We ran RPBE at r²SCAN's lattice on the C_{Si}-Cuᵢ complex in low quartz (SiO₂) (charge state +2, C1 symmetry) and found that its average distance between the defect C atom and 3 neighboring O atoms is 1.297 Å.